Computed values

[PBEsol ΔSCF on r2SCAN+rVV10 geometries] hydroxylated anatase TiO2(001), with 4.7 terminal OH per nm², Cl atom (bonded to Mo; accepting an H bond from O; one of 4 alike) of intact adsorbed MoOCl4, coverage 0.78 per nm² (remark: its lab check passed, but had no case like this; the real surface's full reconstruction is left out): Cl 2p3/2 core-level binding energy (CLBE, from the surface's pre-adsorption vacuum level, aligned to one measured peak) = 204.40 eV
[r2SCAN molecular dynamics] initially bare monoclinic HfO2(-111), after adding 10.7 HF per nm², one impact of a neutral 25 eV Ar atom, normal impact, in-plane distance from the aim point 1.26 Å for H (depth 0.3 Å) and 1.79 Å for F (depth 0.2 Å), sample at 0 K, depths referenced to the topmost host atom, negative outward (remark: the total energy wasn't well conserved; one trajectory, not a mean): potential energy change at 35.8 fs = 9.59 eV, potential energy change at 44.8 fs = 17.11 eV, potential energy change at 84.7 fs = 13.58 eV, potential energy change at 118.7 fs = 13.21 eV, potential energy change at 134.4 fs = 11.63 eV, potential energy change at 166.2 fs = 11.33 eV
[optB88-vdW//rev-vdW-DF2] Al(N(CH3)2)2Cp adsorbed on the Al/Ru-terminated RuAl(110) surface (remark: the same calculation in rev-vdW-DF2 missed its lab check; an adsorbate's ring lies on the surface, and has nearly left its metal): ΔE_f (reference: Al(N(CH3)2)2Cp gas) = -3.97 eV, formation energy taking Al(s), CH4(g), NH3(g) and H2(g) as the reference states = 4.95 eV
[r²SCAN] CoAl in Pm-3m, no. 221, constant hydrostatic P = 4 GPa, tension ∥ [100], other σ_ij relaxed, σ and ε referenced to the state under P alone (remark: run without spin, though a magnetic state lies lower at the highest stress; past the first instability in r2SCAN): ΔV/V_0 at 57.5% tensile strain = 23.8 %, ΔV/V_0 at 60% tensile strain = 25.2 %, ΔV/V_0 at 62.5% tensile strain = 26.9 %, ΔV/V_0 at 65% tensile strain = 28.3 %, ΔV/V_0 at 67.5% tensile strain = 29.8 %, ΔV/V_0 at 70% tensile strain = 31.4 %
[r²SCAN] amorphous indium gallium zinc oxide with an atomic ratio of In:Ga:Zn = 2:3:1, Zn atom (bonded to 4 O at 1.87 to 2.11 Å), quenched, defect-free, sample ID 4 (remark: such values missed their lab check; a learned potential made the glass): QCC C_Q for Zn-67 = 28.7 MHz, EFG tensor asymmetry = 0.75
[PBE0-D3(BJ) on r2SCAN+rVV10 geometries] amorphous SrTiO3, reaction Sr-O + NH3 → Sr-NH2 + H-O of one molecule with one Sr-O bond, at one 2.79 Å bond picked as typical, with the attacked Sr bonded to 8 O, and the leaving O to 3 Ti and 2 Sr at angles of 75°, 83°, 88° and 161° to the bond (remark: barely checked against measurements; a learned potential made the glass; other bonds change too; probably about 0.2 eV too low, to judge by coupled cluster on molecules; the search is unsure in glasses with a metal; the attacked bond doesn't fully break): ΔE‡ (relative to the separated gas molecule and glass) = 1.56 eV, reaction barrier measured from the molecule's most stable state beside the bond = 0.53 eV
[HSE06+D3(BJ)] S_O defect near the amorphous HfO2/1L MoS2 interface, d = 1.4 Å from interface 2 into a-HfO2, local coordination 3 × Hf (remark: one site in one model; its depth differs with its charge): integrated spin density in charge state +4 = 0.00 μ_B, shortest bond length of the S atom, to O, charge state +4 = 1.545 Å, atomic charge of S in the intrinsic atomic orbital basis, charge state +4 = 0.51 e
[HSE06] V_O + H near the interface of a-ZrO2 on a-Al2O3, a-Al2O3 side of interface 1, d = 1.9 Å (remark: one site in one model; a lower structure may be missing; the passivant doesn't stay bonded at the defect; includes a wider rearrangement of the stack; not checked against measurements): H binding energy with E_F at the valence band edge of a-ZrO2 (free-atom reference, positive = bound) = 5.27 eV, E_bind of H (isolated-atom reference, positive = stable against loss of the atom), E_F at mid-gap of amorphous ZrO2 = 2.74 eV